DFT results

Cs<sub>4</sub>CoO<sub>2</sub>I (space group Immm, no. 71) was studied in r²SCAN, where its volume per atom equals 42 Å^3/atom.